DFT results

HfCuF2 (I-4) / DFT-r2SCAN / density 8.98 g/cm³ / energy above competing phases 108 meV/atom / cohesive energy 5.51 eV/atom / states at Fermi level 0.22 per eV per atom
PbMgCd4O8H6F4 (Pm), start: HSE06 / derived from G₀W₀@HSE06 / widening of HSE06's gap by G0W0 1.35 eV
ZnAg5Cs5As4 (P2_1/m) / r2SCAN+rVV10 / energy of formation -0.40 eV/atom
Co6TaTi (Fm-3m), double counting: fixed, bands: r2scan, kelvin: 600 / r2SCAN+DMFT at 600 K with a fixed double counting, paramagnetic / paramagnet's gap by DMFT 0.0 eV / mass enhancement by DMFT 1.38 / electronic heat capacity coefficient γ by DMFT, per formula unit 18.1 mJ/(mol K²) / paramagnet's largest lasting local moment along one axis by DMFT 0.15 μB / largest instantaneous local moment along one axis by DMFT 1.58 μB
Y5N4 (C2/m) / DFT-r2SCAN / volume 16.6 Å³/atom
lanthanum monosilicate (C2/c) / DFT-r2SCAN / theoretical band gap 5.13 eV; vs expt.: La2SiO5 (P21/c): optical gap 4.94 eV (undoped, indirect-allowed Tauc plot, diffuse reflectance)
Au2Fe2CuF14 (P-1) / DFT-HSE06 / theoretical least direct gap 3.27 eV
SnMn4Te2 (I4/mmm) / r2SCAN+rVV10 / bulk modulus 25 GPa
SnFe3Nb2 (P6_3/mmc) / DFT-r2SCAN / largest atomic moment 2.63 μB / magnetisation 0.00 T / size of the spin polarisation at Fermi level 0.00 % / lead of parallel spins over the best other order -33 meV per magnetic atom
InMn3Cs3AsF9 (P-42_1m) / DFT-r2SCAN / largest altermagnetic splitting 0.48 eV / mean altermagnetic splitting 0.144 eV / lead of the best altermagnetic order over the best other 0.2 meV per magnetic atom
MoCs8As14O4 (C2), (103) surface plane / r2SCAN+rVV10 / surface energy 0.19 J/m2
TiMnCo4Ge2 (Amm2) / DFT-r2SCAN / density 8.34 g/cm³ / energy above competing phases 82 meV/atom / cohesive energy 4.63 eV/atom / states at Fermi level 0.31 per eV per atom
BiGeNbSe6 (P-1) / r2SCAN+rVV10 / volume 26.1 Å³/atom
OsFe2YB2 (R-3m) / DFT-r2SCAN / volume 12.2 Å³/atom
In4Ca2Ba4NOF25 (Pm) / DFT-r2SCAN / density 5.23 g/cm³ / cohesive energy 4.66 eV/atom
Fr4SrCdPo4 (I222), (010) surface / r2SCAN+rVV10 / ionization energy 3.72 eV
TaTi2C (C2/m) / DFT-r2SCAN / energy of formation -0.52 eV/atom
Ni3BaSe4 (P2) / DFT-r2SCAN / net moment 0.00 μB/atom
Cu2SeO6 (P-1) / r2SCAN+rVV10 / net moment 0.00 μB/atom
Ni7Fe22O40 (P-1) / the RPA on the spins' coupling (on r2SCAN+U's orbitals) / lead of parallel spins by the RPA -185 meV per magnetic atom
PbPtTi (F-43m) / DFT-r2SCAN / energy of formation -0.62 eV/atom
MgBaS2 (I-42d) / r2SCANh / theoretical least direct gap 3.94 eV / theoretical band gap with spin-orbit coupling 3.94 eV / density 3.48 g/cm³ / energy above competing phases 116 meV/atom
NbFeCuO6 (Pmmm) / r2SCAN+U / largest atomic moment 3.82 μB / magnetisation 0.00 T / size of the spin polarisation at Fermi level 91 % / lead of parallel spins over the best other order -13 meV per magnetic atom
NiCu2O3 (C2/m) / r2SCAN+U / volume 9.7 Å³/atom